Simulation summary

Formula; Space group; Case; Functional; Remark; Result
monoclinic hafnium(IV) oxide; P2_1/c; Os incorporated on the Hf sublattice, charge -3, spin 1/2, about C1 symmetry, nucleus: O with 1 Os at 2.01 Å and 3 Hf at 2.07 to 2.22 Å, 2.01 Å from the atom with the most spin; r²SCAN on HSE06 geometries; "this charge is never the stable one; in a test radical the isotropic part was over 25% off the all-electron value"; "isotropic ¹⁷O hyperfine constant A_iso -6.46 MHz; A_dip(¹⁷O) (A∥ = A_iso + 2A_dip) -7.41 MHz"
θ-aluminum(III) oxide; C2/m; interstitial H atom next to Si incorporated on the Al sublattice, charge +1, spin 1/2, on the Al site with 4 O at a mean 1.77 Å, about C1 symmetry, nucleus: O with 1 H at 1.41 Å and 3 Al at 1.80 to 1.94 Å, 1.41 Å from the atom with the most spin; PBEsol on HSE06 geometries; this charge is never the stable one; "isotropic ¹⁷O hyperfine constant A_iso -129 MHz; A_dip(¹⁷O) (A∥ = A_iso + 2A_dip) -30.0 MHz; Voronoi spin population of the atom 0.188 electrons"
monoclinic zirconium(IV) oxide; P2_1/c; interstitial F atom next to Ti incorporated on the Zr sublattice, charge -2, spin 1/2, about C1 symmetry, nucleus: O with 1 Ti at 1.97 Å and 2 Zr at 2.06 to 2.10 Å, 1.97 Å from the atom with the most spin; HSE06 hybrid DFT; -; "isotropic ¹⁷O hyperfine constant A_iso 3.66 MHz; A_dip(¹⁷O) (A∥ = A_iso + 2A_dip) -0.45 MHz; ¹⁷O quadrupolar coupling constant CQ -1.17 MHz; η_EFG 0.65; Voronoi spin population of the atom -0.003 electrons; l = 0 projected spin population in the atom's PAW sphere -0.001 electrons"
hafnium zirconate (HfZrO4); Pc; Mn incorporated on the Hf sublattice, polar orthorhombic phase, Hf and Zr in alternate (001) planes, charge +1, spin 2, about C1 symmetry, nucleus: O with 1 Mn at 1.88 Å, 1 Hf at 2.14 Å and 2 Zr at 2.15 to 2.33 Å, 1.88 Å from the atom with the most spin; HSE06 hybrid DFT; "a state with opposed spins is lower; the ground state is unsure"; "isotropic ¹⁷O hyperfine constant A_iso 1.46 MHz; A_dip(¹⁷O) (A∥ = A_iso + 2A_dip) 3.09 MHz; ¹⁷O quadrupolar coupling constant CQ -3.84 MHz; η_EFG 0.35; Voronoi spin population of the atom -0.035 electrons; l = 0 projected spin population in the atom's PAW sphere -0.001 electrons"
α-quartz SiO2; P3221; Hg on Si's site, charge -1, spin 1/2, about C2 symmetry, nucleus: O with 2 Si at 1.60 to 1.63 Å, 4.66 Å from the atom with the most spin, mean of 2 alike; r²SCAN on HSE06 geometries; in a test radical the isotropic part was over 25% off the all-electron value; "isotropic ¹⁷O hyperfine constant A_iso -8.76 MHz; A_dip(¹⁷O) (A∥ = A_iso + 2A_dip) -2.28 MHz"
MgO; Fm-3m; Li on Mg's site next to Li on Mg's site, charge 0, spin 1, about D2h symmetry, nucleus: O with 4 Mg at 2.09 to 2.12 Å and 2 Li at 2.38 to 2.39 Å, with the most spin, mean of 2 alike; HSE06 hybrid DFT; HSE06, which gave the structure, may spread the hole too far; "isotropic ¹⁷O hyperfine constant A_iso -18.1 MHz; A_dip(¹⁷O) (A∥ = A_iso + 2A_dip) -55.4 MHz; ¹⁷O quadrupolar coupling constant CQ -14.5 MHz; η_EFG 0.04; Voronoi spin population of the atom 0.733 electrons; l = 0 projected spin population in the atom's PAW sphere 0.010 electrons"
beta-gallium sesquioxide; -; Be incorporated on the Ga sublattice, charge 0, spin 1/2, on the Ga site with 4 O at a mean 1.84 Å, about Cs symmetry, nucleus: O with 1 Be at 1.98 Å and 2 Ga at 2.09 Å, with the most spin; DD-PBE0 on HSE06 geometries; -; "isotropic ¹⁷O hyperfine constant A_iso -52.9 MHz; A_dip(¹⁷O) (A∥ = A_iso + 2A_dip) -134 MHz; ¹⁷O quadrupolar coupling constant CQ -14.4 MHz; Voronoi spin population of the atom 0.925 electrons"
zircon-type hafnium(IV) silicate; -; F incorporated on the O sublattice next to F incorporated on the O sublattice, charge +1, spin 1/2, about C2 symmetry, nucleus: O with 1 Si at 1.63 Å and 2 Hf at 2.19 to 2.24 Å, 1.63 Å from the atom with the most spin, mean of 2 alike; DD-PBE0 on HSE06 geometries; this charge is never the stable one; "isotropic ¹⁷O hyperfine constant A_iso -38.3 MHz; A_dip(¹⁷O) (A∥ = A_iso + 2A_dip) -6.70 MHz; Voronoi spin population of the atom 0.040 electrons"